Calculated properties

Compound  Symmetry  Functional  Long-wavelength refractive index  ε$_∞$  Real part of the complex refractive index at 589 nm  Long-wavelength Δn  Birefringence (λ = 589 nm)  Abbe number
Rb$_2$CeU$_3$O$_{12}$  R-3m  r²SCAN shifted to the HSE06 gap + spin-orbit coupling  1.96  3.84  2.03  0.027  0.025  16
KCaSbCl$_6$  P312  r²SCAN shifted to the HSE06 gap + spin-orbit coupling  1.83  3.37  1.90  0.030  0.034  17